First-principles data

tetragonal MnCuLiS2 (space group P-4m2) by PBE => crystal density 3.50 g/cc, energy relative to the most stable decomposition products 23 meV per atom, atomization energy per atom 3.74 eV per atom
KMnO4 (space group Pnma) by r2SCAN+U => crystal density 2.79 g/cc, energy relative to the most stable decomposition products 105 meV per atom; vs experiment: density 2.703 g/cm³ (293 K)
orthorhombic WFe2O6 (space group Pbcn) by r2SCAN+U => crystal density 6.82 g/cc, energy relative to the most stable decomposition products 10 meV per atom
hexagonal BiTeCl (space group P63mc) by r2SCAN+rVV10 => crystal density 6.23 g/cc, energy relative to the most stable decomposition products -27 meV per atom, atomization energy per atom 2.84 eV per atom